Compound, Case, Method, Remark, Result
AlN, "point defect N_i, net charge +3 e", r2SCAN meta-GGA, "such values missed their lab check, which had only other elements", "initial-state Al 2p BE shift vs. pristine bulk (one atom, 2.3 Å from defect center) 1.84 eV; initial-state Al 2p BE shift vs. the perfect crystal (avg. of 2 atoms, 2.4 Å from defect center) 2.19 eV; initial-state Al 2p BE shift vs. the perfect crystal (avg. of 2 atoms, 3.0 Å from defect center) 1.26 eV; initial-state Al 2p BE shift vs. pristine bulk (one atom, 3.1 Å from defect center) 1.88 eV; initial-state Al 2p BE shift vs. pristine bulk (one atom, 3.2 Å from defect center) 1.33 eV"
alpha-Al2O3, "point defect Ca_Al, net charge -1 e", r2SCAN meta-GGA, "such values missed their lab check, which had only other elements", "initial-state Al 2p ΔBE referenced to the defect-free host (1 atom, distance to defect center 2.9 Å, algebraic minimum over 2 nonequivalent sites at that distance) -0.59 eV; aluminum 2p initial-state chemical shift in binding energy, referenced to the perfect lattice and averaged over the 3 atoms in the higher-valued of 2 distinct sets lying 2.9 Å from the centre of the defect -0.48 eV; initial-state Al 2p BE shift vs. pristine bulk (one atom, 3.1 Å from defect center) -0.47 eV; initial-state Al 2p BE shift vs. the perfect crystal (avg. of 2 atoms, 3.2 Å from defect center) -0.47 eV"